Simulation summary

With r2SCAN, we obtain for F at the Ir/TaN coincidence phase boundary, (111) plane of Ir against the N-terminated (0001) plane of WC-type TaN (ground-state solute site, one solute per 1.02 nm² of interface, lattice-matched at 16:13 surface cells with a 13.9° twist, TaN strained by 2.7% and 2.7%) (remark: an idealized interface, with no sites tried inside the TaN) a shortest F-Ir distance from the solute of 1.95 Å, a shortest F-N distance from the solute of 2.26 Å, a Bader charge of the F solute of -0.62 e and an atomic volume of the F solute (Voronoi) of 19.7 Å³.